Formula	Space group	System	Method	Remark	Result
molybdenum (Mo)	Im-3m	Ru_Mo + H_i defect complex, 108-site supercell, pair separation 4.76 Å, 1 common host neighbor, H coordinated by 4 Mo	r²SCAN	not checked against measurements	binding energy (positive if they attract) 0.021 eV
Ru	P63/mmc	W-H pair (W on Ru's site and interstitial H), 96-site supercell, 3.32 Å apart, sharing 3 host neighbours, H beside 6 Ru	PBEsol on rescaled r2SCAN geometries	not checked against measurements	binding energy (positive if they attract) 0.022 eV
copper (Cu)	Fm-3m	Ta–Ta solute pair (both atoms on Cu lattice sites), 108-site supercell, pair separation 4.42 Å, lattice-site separation 4.37 Å, 2 common host neighbors	PBEsol on rescaled r2SCAN geometries	the same calculation in r2SCAN missed its lab check on indium's pairs in Cu and Ag; the interaction reaches far, so further shells and periodic images may matter	binding energy (positive if they attract) 0.176 eV
one Re atom on substrate-free monolayer 1H-WS2 with a W-centred vacancy complex that includes all six S neighbours, three from each face	-	-	RPBE on r2SCAN+rVV10 geometries	the same calculation in r2SCAN+rVV10 missed its lab check; the empty opening is metastable	binding energy (at its deepest site, against the free atom, positive if bound) 7.95 eV; energy relative to an adatom on the pristine sheet (at its deepest site) -7.51 eV